{"formula": "tetragonal Y5SbTe4", "sg": "I4/mmm", "xc": "r2SCAN+rVV10, from the Fermi surface", "mean plasma frequency [eV]": 3.69}
{"formula": "CaCdO2", "sg": "P4/mmm", "xc": "r2SCAN0", "remark": "without LO-TO splitting", "top optical phonon [cm-1]": 428}
{"formula": "monoclinic Cu2Al2TeSe3", "sg": "C2", "xc": "DFT (r2SCAN)", "lattice thermal conductivity along a at 300 K by the Boltzmann equation in r2SCAN [W/(m K)]": 6.13, "lattice thermal conductivity along b at 300 K by the Boltzmann equation in r2SCAN [W/(m K)]": 5.19, "lattice thermal conductivity along c at 300 K by the Boltzmann equation in r2SCAN [W/(m K)]": 5.88, "free path beyond which half of the heat is carried at 300 K by the Boltzmann equation in r2SCAN [nm]": 148.3, "mean lattice thermal conductivity with one isotope of each element at 300 K by the Boltzmann equation in r2SCAN [W/(m K)]": 5.77, "share of the heat-carrying phonons' scattering that is by four-phonon collisions at 300 K by the Boltzmann equation in r2SCAN [%]": 13.7}
{"formula": "(111)-oriented tetragonal Co2B surface", "sg": "I4/mcm", "xc": "DFT (r2SCAN)", "work function [eV]": 4.70}
{"formula": "tetragonal RbMg4As2P", "sg": "P4/mmm", "xc": "r2SCAN+rVV10", "computed band gap [eV]": 1.57}
{"formula": "monoclinic Sn4TeS3", "sg": "Pm", "case": "temperature: 600, bands: hse06, carriers: electrons, doping: 19", "xc": "perturbation theory (r2SCAN)", "electronic permittivity, as AMSET was given it": 15.2}
{"formula": "Sc2ZrN2", "sg": "Immm", "xc": "DFT (r2SCAN)", "bulk modulus [GPa]": 163}
{"formula": "BeHgGe2P4", "sg": "I-4", "xc": "DFT (r2SCAN)", "volume [Å³/atom]": 19.8}
{"formula": "monoclinic Ba6BiP3", "sg": "P21/m", "xc": "AMSET (on r2SCAN's bands)", "mobility of electrons in the photodiode [cm²/(V s)]": 22.8, "mobility of holes in the photodiode [cm²/(V s)]": 17.1}
{"formula": "Rb2VO3", "sg": "Cmce", "xc": "r2SCANh", "volume [Å³/atom]": 19.3}
{"formula": "YAg", "sg": "Pm-3m", "xc": "r2SCAN+rVV10", "density [g/cm³]": 6.96, "cohesive energy [eV/atom]": 4.07, "states at Fermi level [per eV per atom]": 0.554}
{"formula": "orthorhombic Ti6TaRh5", "sg": "Pmmm", "case": "nonmagnetic calculation", "xc": "DFT (r2SCAN)", "volume [Å³/atom]": 15.2}